Simulation summary

We ran r2SCAN+SOC on the (100) facet of PdBaP (space group No. 109) (d_slab = 10.9 Å) and found that its electronic DOS in a window of about ±0.2 eV centered on the Fermi energy is 0.643 states/eV per atom.